Calculated properties

r²SCAN run on a-InGaZnO4, O vacancy holding one H (charge 0; as H on metal; the missing O was bonded to 3 In and 1 Zn; nearest metals Zn at 1.8 Å, In at 2.2 Å, In at 2.4 Å, In at 2.4 Å and Ga at 3.7 Å) (remark: not checked against measurements; a learned potential made the glass; it may ionize in a larger cell; this form is never the stable one in HSE06) finished: In, Ga and H hyperfine-induced ESR width (SD of the full spectrum about its centre) = 647.8 mT, second-moment width √M2 of the full In, Ga and H ESR hyperfine envelope omitting the nucleus with the largest share of M2 = 63.2 mT, normalized participation ratio of the spin density (~170-atom cell) = 0.041